We ran TASK on r2SCAN+rVV10 geometries on 2H-stacked WSe<sub>2</sub> (P63/mmc) in which osmium substitutes for 4.17% of the tungsten atoms (impurity density 6.7×10²⁰ cm⁻³) (bulk layered crystal, periodic neutral dopants, undoped r2SCAN+rVV10 lattice, site symmetry mm2, no SOC) (remark: not checked against measurements) and found that its calculated ε̄ − E<sub>V</sub> of the second-lowest in-gap impurity band is 1.42 eV, its calculated E<sub>min</sub> − E<sub>VBM</sub> of the second-lowest impurity band in the gap is 1.23 eV, its calculated upper band edge of the 2nd-lowest gap impurity band above the VB edge is 1.52 eV, its occupation of the second in-gap impurity band counted up from the lowest is 0.0 %, its share on Os of the second-lowest impurity band in the gap is 26 % and its fraction on the neighbours of Os of the second-lowest impurity band in the gap is 11 %.
We ran TASK on r2SCAN geometries on 3C-SiC (F-43m) with Pb on 1.56% of the C sites (7.6×10²⁰ cm⁻³) (periodic array of neutral dopants, at the undoped r2SCAN lattice, no spin-orbit coupling) (remark: not checked against measurements) and found that its calculated ε̄ − E<sub>V</sub> of the second-lowest in-gap impurity band is 1.24 eV, its calculated E<sub>min</sub> − E<sub>VBM</sub> of the second-lowest impurity band in the gap is 1.06 eV, its calculated upper band edge of the 2nd-lowest gap impurity band above the VB edge is 1.43 eV, its occupation of the second in-gap impurity band counted up from the lowest is 100 %, its share on Pb of the second-lowest impurity band in the gap is 32 % and its fraction on the neighbours of Pb of the second-lowest impurity band in the gap is 20 %.